Simulation summary

Compound & Space group & System & Method & Remark & E$_{vac}$ − E$_{CBM}$ [eV] \\
\hline
zirconium tin selenide (ZrSnSe$_{4}$) & Imm2, no. 44 & free-standing 2D crystal, 1 layer & rVV10 & doubtful & 4.94 \\
potassium lanthanum sulfide (KLaS$_{2}$) & R$\bar{3}$m, no. 166 & (11$\bar{2}$0) surface plane, 10.6 Å film & HSE12s & - & 1.90 \\
TlNi3O6 & C2/m & (010) surface, 8.4 Å film & DFT (r2SCAN) & - & 5.42 \\
magnesium lead sulfide (MgPb$_{6}$S$_{7}$) & C2/m, no. 12 & (001) surface plane, 9.1 Å film & LAK & - & 3.03 \\
BeGeN$_{2}$(010) surface & Pna2$_{1}$, no. 33 & 11.8 Å film & DFT (PBEsol) & - & 3.52 \\
barium scandium gold telluride (BaScAuTe$_{3}$) & P2$_{1}$/m, no. 11 & (110) surface plane, 11.5 Å film & DFT-LDA & - & 3.68 \\
Ga$_{2}$SSe$_{2}$(010) surface & Cm, no. 8 & 5.6 Å film & hybrid DFT (HSE06) & - & 3.87 \\
Na3As-type Na$_{3}$P(10$\bar{1}$0) surface & - & 4.3 Å film & DFT-LDA & - & 2.41 \\
rubidium sodium rhodium chloride (Rb$_{2}$NaRhCl$_{6}$) & P$\bar{3}$m1, no. 164 & (10$\bar{1}$0) surface plane, 12.0 Å film & HSEsol & - & 2.93 \\
potassium praseodymium sulfide (KPrS$_{2}$) & R$\bar{3}$m, no. 166 & (11$\bar{2}$0) surface plane, 4.1 Å film & MS0 & - & 3.37 \\
Hf2S3Se & Pm & sheet, 3 layers & HSE06+D3 & doubtful & 5.04 \\
PbSn$_{2}$Se$_{2}$Te(11$\bar{2}$0) surface & P3m1, no. 156 & 6.5 Å film & DFT (PBEsol) & - & 4.10 \\
In2PAs & Pmn21 & (100) surface, 10.6 Å film & HISS & - & 3.88 \\
ordered Cd$_{0.6}$Hg$_{0.2}$Zn$_{0.2}$S(11$\bar{2}$0) surface & R3m, no. 160 & 4.1 Å film & r2SCAN+D3(BJ)-ATM & - & 3.82 \\
KAuSe & Cmcm & (010) surface, 16.3 Å film & optPBE-vdW & - & 2.74 \\
ordered MgSe$_{0.5}$Te$_{0.5}$(11$\bar{2}$0) surface & P3m1, no. 156 & 6.6 Å film & HISS & - & 2.86 \\
ScOBr & - & neutral vacancy on the O sublattice (V$_{\mathrm{O}}$) in a sheet, 24-atom cell & BLYP & - & 3.84 \\
AcScTeO$_{6}$(11$\bar{2}$0) surface & P312, no. 149 & 5.4 Å film & EV93 & - & 3.44 \\
NaBGeO$_{4}$(100) surface & I$\bar{4}$, no. 82 & 4.8 Å film & vdW-DF-cx & - & 1.90 \\
Ag$_{3}$AsS$_{4}$(100) surface & I$\bar{4}$2m, no. 121 & 5.6 Å film & DFT (PBEsol) & - & 4.34 \\
cadmium mercury telluride (Cd$_{2}$HgTe$_{3}$) & Imm2, no. 44 & (010) surface plane, 6.9 Å film & DFT (r2SCAN) & - & 3.72 \\
SnGe$_{4}$Si(010) surface & Cm, no. 8 & 8.2 Å film, hydrogen-capped & DFT (PBEsol) & - & 3.48 \\
InGeO$_{3}$(10$\bar{1}$0) surface & P$\bar{3}$1m, no. 162 & 9.2 Å film & hybrid DFT (HSE06) & - & 3.75 \\
silver aluminum fluoride (Ag$_{2}$AlF$_{5}$) & - & slab cut parallel to the (010) plane, about 14 Å thick (on the ordered crystal's own axes), with H for the outermost F & HSEsol & - & 4.15 \\
Nb$_{2}$Mo$_{3}$S$_{7}$Se$_{3}$ & - & free-standing 2D crystal & r2SCAN+D3(BJ) & doubtful & 5.85 \\
Ba2CdP2 & Cmc21 & (100) surface, 6.7 Å film & hybrid DFT (HSE06) & - & 2.33 \\
calcium silver gold arsenide (Ca$_{2}$AgAuAs$_{2}$) & P$\bar{6}$m2, no. 187 & (11$\bar{2}$0) surface plane, 6.6 Å film & hybrid DFT (HSE06) & - & 4.03 \\
ordered BiSbSe$_{1.5}$Te$_{1.5}$ & - & free-standing 2D crystal & DFT (r2SCAN) & - & 4.88 \\
ordered Hg$_{0.5}$Zn$_{0.5}$S$_{0.75}$Te$_{0.25}$(11$\bar{2}$0) surface & P3m1, no. 156 & 8.1 Å film & HISS & - & 3.90 \\
RbGaSbH(11$\bar{2}$0) surface & P3m1, no. 156 & 8.7 Å film & DFT (r2SCAN) & - & 2.54 \\
cadmium zinc sulfide (CdZn$_{2}$S$_{3}$) & Imm2, no. 44 & (100) surface plane, 9.7 Å film & rev-vdW-DF2 & - & 4.19 \\
ScBiSb2Se6 & - & sheet & DFT (PBEsol) & doubtful & 4.45 \\